r²SCAN gives La2Ni3CuAs4 (space group P-4m2, no. 115) an average interband dielectric loss factor ε″ over the 800–2500 nm band of 30.
r²SCAN predicts that Sc5MgZn6 (space group Immm, no. 71) has an average interband dielectric loss factor ε″ over the 800–2500 nm band of 21.
r²SCAN predicts that LaAuSi (space group P6_3/mmc, no. 194) has an average interband dielectric loss factor ε″ over the 800–2500 nm band of 28.
r²SCAN predicts that HfPd6Sb (space group P4/mmm, no. 123) has an average interband dielectric loss factor ε″ over the 800–2500 nm band of 27.
r²SCAN gives MgAg3Au2 (space group Cmmm, no. 65) an average interband dielectric loss factor ε″ over the 800–2500 nm band of 34.
r²SCAN predicts that Sc5MgCo4 (space group P4/mmm, no. 123) has an average interband dielectric loss factor ε″ over the 800–2500 nm band of 23.
r²SCAN predicts that Hf5Ru4In (space group P4/mmm, no. 123) has an average interband dielectric loss factor ε″ over the 800–2500 nm band of 38.
r²SCAN predicts that Ta2V2C3 (space group C2/m, no. 12) has an average interband dielectric loss factor ε″ over the 800–2500 nm band of 30.
r²SCAN predicts that Ni3Pt4Zn (space group I4/mmm) has an average interband dielectric loss factor ε″ over the 800–2500 nm band of 54.
r²SCAN predicts that Ti2WCo (space group P4/mmm) has an average interband dielectric loss factor ε″ over the 800–2500 nm band of 45.
r²SCAN gives Ni5AuAl6 (space group Cmmm, no. 65) an average interband dielectric loss factor ε″ over the 800–2500 nm band of 4.3.
r²SCAN predicts that V3Ru4Ge (space group Pmmm, no. 47) has an average interband dielectric loss factor ε″ over the 800–2500 nm band of 36.
r²SCAN predicts that Sc2CrRh5B2 (space group P4/mbm, no. 127) has an average interband dielectric loss factor ε″ over the 800–2500 nm band of 42.
r²SCAN gives ErNiAl4 (space group Cmcm) an average interband dielectric loss factor ε″ over the 800–2500 nm band of 37.
r²SCAN predicts that Fe6ZnGe6 (space group P6/mmm, no. 191) has an average interband dielectric loss factor ε″ over the 800–2500 nm band of 46.
r²SCAN predicts that MoNiRh2 (space group Pmmn, no. 59) has an average interband dielectric loss factor ε″ over the 800–2500 nm band of 59.
r²SCAN predicts that La6Pd5Pt (space group Immm) has an average interband dielectric loss factor ε″ over the 800–2500 nm band of 6.9.
r²SCAN gives La5NiSn2 (space group Pbam, no. 55) an average interband dielectric loss factor ε″ over the 800–2500 nm band of 33.
r²SCAN predicts that La6IrAg5 (space group Cmmm, no. 65) has an average interband dielectric loss factor ε″ over the 800–2500 nm band of 29.
r²SCAN gives VNiB (space group Cmcm) an average interband dielectric loss factor ε″ over the 800–2500 nm band of 49.
r²SCAN gives Zr5InSn3 (space group P6_3/mcm, no. 193) an average interband dielectric loss factor ε″ over the 800–2500 nm band of 27.
r²SCAN gives Ba2PdGaAl6 (space group R-3m) an average interband dielectric loss factor ε″ over the 800–2500 nm band of 28.
r²SCAN gives Sc6As3TeSe2 (space group C2/m, no. 12) an average interband dielectric loss factor ε″ over the 800–2500 nm band of 4.7.
r²SCAN gives TiMo2Ga2 (space group P4/mbm, no. 127) an average interband dielectric loss factor ε″ over the 800–2500 nm band of 29.
r²SCAN gives Ir2ZnAl8 (space group C2/m, no. 12) an average interband dielectric loss factor ε″ over the 800–2500 nm band of 32.
r²SCAN gives LaMg2SnSi (space group I4mm, no. 107) an average interband dielectric loss factor ε″ over the 800–2500 nm band of 23.
r²SCAN gives ZrTl (space group P4/mmm, no. 123) an average interband dielectric loss factor ε″ over the 800–2500 nm band of 17.
r²SCAN predicts that ZrRhAu (space group P6_3/mmc, no. 194) has an average interband dielectric loss factor ε″ over the 800–2500 nm band of 32.
r²SCAN gives FeRu4Ir4 (space group I4/mmm) an average interband dielectric loss factor ε″ over the 800–2500 nm band of 109.
r²SCAN gives Mn3Rh4Ge (space group I4/mmm, no. 139) an average interband dielectric loss factor ε″ over the 800–2500 nm band of 28.
r²SCAN predicts that Y5In2O2 (space group Imma, no. 74) has an average interband dielectric loss factor ε″ over the 800–2500 nm band of 21.
r²SCAN predicts that ScNi2RuB (space group P4/mmm, no. 123) has an average interband dielectric loss factor ε″ over the 800–2500 nm band of 36.